r2SCAN run on CrB-type ThRh finished: r.m.s. velocity on the Fermi surface = 6.57 10⁵ m/s, plasma frequency along the a axis = 5.47 eV, plasma frequency along the b axis = 4.49 eV, plasma frequency ωp along c = 6.16 eV